SrAg2TeS [Cmcm]
functional: PBEsol
average volume per atom: 25 Å^3/atom